DFT results

Task: estimate the HSE06 result for As3H4MnNS6 in #146 (+2.25% biaxial strain in (0001), no Poisson relaxation).
Answer: max. atomic spin moment m_s 4.573 μ_B, strain-induced change in total energy 3.551 meV atom⁻¹ and average in-plane stress (tensile positive) 1.251 GPa

Q: What does B1WC give for BiFeNbO6Sr in #146?
A: The max. atomic spin moment m_s is 3.645 μ_B.

Q: What does r2SCAN give for MgMn2PbTe4 in #160 (fixed MgHgMn2Te4 cell)?
A: The max. atomic spin moment m_s is 4.557 μ_B.

Task: estimate the r2SCAN result for F6NiPb2 in #164 (fixed Ba2NiF6 cell).
Answer: max. atomic spin moment m_s 1.739 μ_B

Task: estimate the TPSS result for Rb4RuO4 in C2/m.
Answer: max. atomic spin moment m_s 1.257 μ_B

Task: estimate the PBEsol result for Co4Mn3Pt in #115 (shear strain of +3% between the [100] and [001] directions) (remark: doubtful: a reported test of magnetic order or of stability may not show what is said of it).
Answer: max. atomic spin moment m_s 2.833 μ_B

Task: estimate the HISS result for Ba2VO3 in C2/m.
Answer: max. atomic spin moment m_s 2.495 μ_B

Q: What does HSE06 give for Gd2MoO2 in #139 (fixed Gd2BiO2 cell)?
A: The max. atomic spin moment m_s is 6.865 μ_B.

Q: What does HSE06 give for BaCuFeLuO5 in #99 ([110] axis strained uniaxially by +1.5%) (remark: not the ground state)?
A: The max. atomic spin moment m_s is 4.139 μ_B.

Task: estimate the SCAN result for cubic perovskite BaO3V (remark: doubtful).
Answer: max. atomic spin moment m_s 1.056 μ_B

Task: estimate the PBEsol result for AcMnO6Te in #149.
Answer: max. atomic spin moment m_s 2.208 μ_B

Task: estimate the r2SCAN+D3(BJ) result for O in P42/mnm (at 1.5 GPa).
Answer: max. atomic spin moment m_s 0.658 μ_B

Task: estimate the PBEsol result for CsI6MnSc in #149.
Answer: max. atomic spin moment m_s 4.311 μ_B, E_MAE (easy axis > 0) 0.006 meV atom⁻¹, K_u 0.021 MJ/m³ and orbital magnetic moment μ_L of the most magnetic species 0.029 μ_B

Task: estimate the MVS result for CrNi6P in #123.
Answer: max. atomic spin moment m_s 2.959 μ_B

Q: What does HSE06 give for Cr3GaHfSe8 in #160 (UUD spin structure)?
A: The max. atomic spin moment m_s is 3.047 μ_B.

Q: What does WC give for CrH6LiTl2 in #164?
A: The max. atomic spin moment m_s is 2.545 μ_B.

Task: estimate the HISS result for MnSe4Sn in #10 (++−− spin pattern).
Answer: max. atomic spin moment m_s 3.887 μ_B

Task: estimate the BLYP result for Mn4Ir3PtSn4 in P-43m (spins parallel).
Answer: max. atomic spin moment m_s 3.422 μ_B, N(E) within ~0.4 eV of E_F 0.786 states/eV per atom and degree of spin polarisation around E_F -37.01 %

Task: estimate the PBEsol+U result for an ultrathin sheet of NpO5S (biaxial strain ε_∥ = +2.4%).
Answer: max. atomic spin moment m_s 0.784 μ_B

Q: What does r2SCAN give for Mn2CrSnS6 in R3?
A: The max. atomic spin moment m_s is 4.195 μ_B.

Q: What does PBEsol0 give for H4CuO2Cl2 in Pmna?
A: The max. atomic spin moment m_s is 0.722 μ_B.

Task: estimate the HSE06 result for ordered MnClBr0.5I0.5 in #160.
Answer: max. atomic spin moment m_s 4.582 μ_B

Q: What does LDA give for In3MnSr in #221?
A: The max. atomic spin moment m_s is 2.229 μ_B.

Task: estimate the HSE06 result for Mg7MnO8 in #123.
Answer: max. atomic spin moment m_s 4.547 μ_B and median optical transition energy 14.52 eV